DFT results

| Formula | Symmetry | Case | Theory | Remark | Cu 2p core-level binding energy shift relative to interstitial Cu in charge state +1 [eV] |
|---|---|---|---|---|---|
| alpha-quartz SiO2 | P3221 | Hf on Si's site next to interstitial Cu, charge +1, atom: Cu with 4 O at 2.05 to 2.14 Å, part of the defect | HSE06 ΔSCF on r²SCAN geometries | such values missed their lab check, which had only other elements | -0.32 |